Calculated properties

vacant O site near the boundary between non-crystalline La2O3 and non-crystalline SiO2, d_int = 1.8 Å (in a-La2O3, from interface #1)
functional: TASK
remark: one site in one model; shallow levels aren't counted; the defect moves or rebonds away from this site; a lower structure may be missing
stable charge state at the VBM of amorphous La2O3: 2 e
charge state of lowest formation energy at the conduction band minimum of amorphous La2O3: 0.00 e

zinc-blende GaP (F-43m), Ga on P's site, charge 0, spin 1, about C3v symmetry, nucleus: Ga with 1 Ga at 2.35 Å and 3 P at 2.36 to 2.37 Å, 2.35 Å from the atom with the most spin
functional: hybrid DFT (HSE06)
remark: the ground state is unsure; the isotropic part lacks core polarization
smallest-magnitude principal value of the ⁶⁹Ga hyperfine tensor: -66.7 MHz
middle principal value of A(⁶⁹Ga) by magnitude: -66.7 MHz
largest-magnitude principal value of the ⁶⁹Ga hyperfine tensor: -69.7 MHz

amorphous In-Zn-O with In:Zn = 1:5, O atom (neighbours Zn at 1.88 Å (which has 3 O), Zn at 2.03 Å (4 O), Zn at 2.03 Å (5 O), In at 2.15 Å (6 O)), quenched sample no. 6, free of defects
functional: LAK ΔSCF on r²SCAN geometries
remark: not checked against measurements; a learned potential made the glass
O 1s core-level binding energy shift relative to the O average in the defect-free film: -0.02 eV

polar orthorhombic (Pca21) HfO2 with Gd on 12.5% of the cation sites and compensating vacancies on 3.12% of the O sites, epitaxially strained to the (001) plane of the polar phase at -2% biaxial strain, in its own lowest-energy orientation, single Hf28Gd4O62 SQS
functional: DFT (PBEsol)
remark: not checked against measurements
shortest lattice parameter of the pseudocubic cell: 4.962 Å
bpc (apc ≤ bpc ≤ cpc): 5.145 Å
longest pseudocubic lattice parameter: 5.289 Å

zirconium disilicide (ZrSi2) (Cmcm), W replacing Si (WSi), energetically preferred site among the inequivalent ones
functional: RPBE on r²SCAN geometries
remark: not checked against measurements
dissolution energy of W with elemental bulk W and Si as reference states: 2.29 eV

zirconium(IV) silicate (ZrSiO4) (I41/amd), N replacing O (NO)
functional: DD-RSH-CAM
remark: a further charge may be stable; the carriers may be the host's own; a charge may not be stable; this method missed its lab check
maximum stable charge state: 5 e

amorphous In-Ga oxide (In:Ga = 2:1), O atom (bonded to 2 In and 1 Ga; 3.73 Å from the defect) at interstitial H (charge -1; as a hydroxyl; nearest metals In at 2.6 Å, In at 2.8 Å, In at 2.8 Å, In at 2.8 Å and Ga at 2.8 Å)
functional: HSE06 on r²SCAN geometries
remark: such values missed their lab check; a learned potential made the glass; metals trap two of the electrons, and in HSE06 such forms are almost never as stable as charge +1; includes a lasting rearrangement of the glass
¹⁷O quadrupolar coupling constant C_Q: 5.85 MHz

thermal ALD of CoSi2 on Co/Si-terminated CoSi2(110) from Co(iPr-dad)2, then SiH2Cl2, doses: 10 Pa for 2 s then 100 Pa for 10 s, with 5 s purges, iPr-dad: 1,4-diisopropyl-1,4-diazabutadiene
functional: a mean-field microkinetic model on RPBE//rev-vdW-DF2 (worse than guessing on published processes)
remark: this model missed its lab check; the model has no sink for the precursor's carbon, so any that stays limits growth; some by-products' volatility is assumed; saturation is unsure, as dense layers rebuild the surface; no growth of CoSi2; that may be false, as this functional puts deposition too far uphill
net Co growth per cycle at 100 °C: 0.00 atoms/nm²
net Si growth per cycle at 100 °C: 0.00 atoms/nm²
net Co growth per cycle at 200 °C: 0.00 atoms/nm²
net Si growth per cycle at 200 °C: 0.00 atoms/nm²
net Co growth per cycle at 300 °C: 0.00 atoms/nm²
net Si growth per cycle at 300 °C: 0.00 atoms/nm²

SiO2 on Si(111) (model 2), O atom (bonded to 2 Si at 1.60 to 1.62 Å with an angle of 161°; 4.1 Å from the defect's centre; 1.9 Å into the amorphous SiO2 from the interface) at a Si dangling bond (backed by three Si, a centre of the Pb family) (charge 0; spin moment 1 μB; 1.1 Å into the Si from the interface) in a stack
functional: PBEsol ΔSCF on HSE06 geometries
remark: atoms' shifts narrowly missed their lab check; one small model of the interface
O 1s binding energy shift due to initial-state effects, relative to the line averaged over the interior of the amorphous SiO2 before the defect is introduced: 0.04 eV
final-state shift ΔEFS(O 1s) vs. the mean line inside a-SiO2 without the defect: -0.53 eV

SrF2(111), ligand transfer F* + Hacac → acac* + HF, which hands acac to a top Sr atom (originally bonded to 7 F), 1.29 nm² cell
functional: ωB97M-V//r²SCAN+rVV10
remark: r2SCAN+rVV10 missed its lab check on barriers; a lower path may exist; the saddle may be that of another motion
intrinsic activation energy (relative to the adsorbed reactant): 0.93 eV
ΔETS (relative to the separated reactants): 0.02 eV
ETS − E_products(ads): 0.11 eV
overall barrier including desorption (largest rise from any state to a later one): 1.24 eV

Si(100)-(2×1), with one H on each dimer atom, band of the C-C stretch of CH2 bonded to C and Si (mixed with the C-C stretch of CH3 bonded to C; rock of CH3 bonded to C; the lower in wavenumber of 2 such; one mode per cell) at the reacting site after the step Si-H* + Si(nPr)Cl3 → Si-Si(nPr)Cl2* + HCl, 1.2 nm² cell
functional: DFT (PBEsol)
remark: the product may have lower forms
average length of the bonds undergoing the stretching vibration: 1.527 Å

wurtzite aluminium nitride (P63mc), Zn replacing Al next to C replacing N (ZnAl–CN), ground-state structure at each charge state q
functional: hybrid DFT (HSE06)
remark: the spin is unsure; not checked against measurements
relaxation volume ΔV_rel of the 0 charge state: 7.1 Å³
rate of change of formation energy with (001) in-plane biaxial tensile strain at charge 0: -240 meV/%
strain derivative of the defect formation energy under uniaxial tension along [100], charge state 0: -85 meV/%